{"compound": "short-circuited LaNiO₃(001)/Hf₀.₅Zr₀.₅O₂(001)/LaNiO₃(001) capacitor with a polar Pca2_1 film and NiO₂-terminated electrodes", "system": "8 cation planes thick, ordered alloy, cubic perovskite LaNiO3 strained to fit the film, abrupt single-domain model, polarization counted from cubic fluorite", "method": "RPBE on r²SCAN+rVV10 geometries", "remark": "the same calculation in r2SCAN+rVV10 missed its lab check; the electrode is strained by up to 6.2%; an electrode reconstructed; a band edge is near the Fermi level in r2SCAN+rVV10, so carriers may spill into the film; includes any change in the interface's bonding", "ΔφBn on switching P from pointing toward the electrode to pointing away from it [eV]": 0.27}
{"compound": "CN overlayer on Mo(321)", "system": "1.11 nm² cell", "method": "optB88-vdW//rev-vdW-DF2", "remark": "the surface itself rearranges; a forced packing, past saturation", "Ē_f per adsorbate (θ = 11.7 nm⁻², zero of energy: CH₄(g), NH₃(g), H₂(g)) [eV]": 1.40, "Ē_f per adsorbate (θ = 12.6 nm⁻², zero of energy: CH₄(g), NH₃(g), H₂(g)) [eV]": 1.58}
{"compound": "clean copper (111) surface", "system": "reaction Hf(OtBu)4 → Hf(OtBu)3* + OtBu* (Hf(OtBu)4 = tetrakis(tert-butoxo)hafnium) at a full inhibitor layer of butanethiol (bound by BuSH → C4H9S* + ½ H2; 6.1 per nm²), less one molecule per cell,, 1.48 nm² cell, gas at 10 Pa", "method": "transition-state theory on r²SCAN+rVV10", "remark": "not checked against measurements; a surface atom is drawn up, over an unknown barrier; from a constrained structure, not a true saddle; the final products' energy is unknown; with estimated vibrations", "lg(r_net / s⁻¹) per site, competing pathways excluded, T = 150 °C": -51.4, "lg(r_net / s⁻¹) per site, competing pathways excluded, T = 250 °C": -42.4, "lg(r_net / s⁻¹) per site, competing pathways excluded, T = 350 °C": -36.3}
{"compound": "a-Al₂O₃ with 7.2 F/nm²", "system": "reaction Al(CH3)* + F* + CH4(g) → Al(CH3)2* + HF(g) at a top Al atom (originally bonded to 2 O and 2 F), 1.11 nm² cell", "method": "r²SCAN+rVV10", "remark": "not checked against measurements; a state may be metastable; one patch of a glass that a learned potential made; the surface is metastable, as it has a lower form", "energy change on ligand uptake [eV]": 2.49}